α-GeTe by MS2 -> theoretical minimum vertical band gap 0.767 eV